DFT results

Calculations on B1 SiC (+3% biaxial strain in the (001) plane) with PBEsol+D3 yield a DOS within ~0.2 eV of E_F of 0.150 states/eV per atom, an average electron speed at the Fermi level of 5.389 10⁵ m/s, an E(ε) − E(0) of 19.44 meV atom⁻¹ and a mean in-plane stress (negative in compression) of 11.74 GPa.
Calculations on ZrW2MoN4 [No. 10] (-3% biaxial strain in the (001) plane) with DFT (PBEsol) yield a volume of 9.9 Å³/atom.